First-principles data

At the MS-B86bl level, a neutral Mo vacancy defect (Vac_Mo) in MoIrCo₃Ni₃ in P4̄m2, #115 (32 atoms per supercell) shows a density of states within about 0.4 eV of the Fermi level of 1.027 states/eV per atom, a spin polarisation near the Fermi level of -10.10 %, a net spin moment of the cell of 23.98 μB and a largest spin moment on one atom of 1.811 μB.